As measured, undoped Zn0.5Mg0.5Ga2O4 (alloy, spinel, Fd-3m) has an optical gap of 4.75 eV (single crystal, 298 K, direct, from α² extrapolation, optical absorption). A neutral Ga-on-Mg antisite in MgZnGa4O8 in R3m (56-atom cell) was studied in HSE06, where its theoretical largest Eg near the Fermi energy equals 3.775 eV and its theoretical ε(lowest unoccupied) − ε(highest occupied) equals 0.000 eV.
The (100) surface of Sc5SeS5 in C2/m (10.9 Å film) was studied in LDA, where its vacuum work function equals 3.7 eV.
Within r2SCAN+SOC, the neutral point defect Ga_Al (9-fold site) in intermetallic Ca2GaAl2 in C2/m, no. 12 (30-atom cell) is found to have a DOS within ~0.4 eV of EF of 0.412 states/eV per atom.
The point defect Sb_Cr in intermetallic CrAl3 in I4/mmm, no. 139 (1 in 8) was studied in HSE12s, where its DOS within ~0.4 eV of EF equals 0.277 states/eV per atom, its near-EF spin polarization equals -3.72 %, its total spin magnetic moment of the cell equals 3.735 Bohr magnetons and its largest local magnetic moment (spin contribution) equals 3.862 Bohr magnetons.
Within TM, the neutral point defect V_K (site 2 of 2) in K2YScTe4 (potassium yttrium scandium telluride) in P2/m, no. 10 (32-atom cell, from the pure elements) (remark: doubtful: it includes the strain energy of another functional's geometry) is found to have a formation energy of 2.6 eV.
Within r2SCAN+SOC, Fr3CuAg2Sb2 (francium copper silver antimonide) in C2/m, no. 12 is found to have an E_form of -0.3 eV atom⁻¹.
Within PBEsol+D3, the (11-20) surface of Ga2Al2NP3 in P3m1 (5.5 Å film) is found to have an electron affinity (EA) of 4.2 eV.
Within MS-PBEl, the neutral point defect V_O (site 6 of 6) in La2YScO6 (lanthanum yttrium scandium oxide) in Pm, no. 6 (30-atom cell, from the pure elements) (remark: doubtful: it includes the strain energy of another functional's geometry) is found to have a formation energy of 6.1 eV.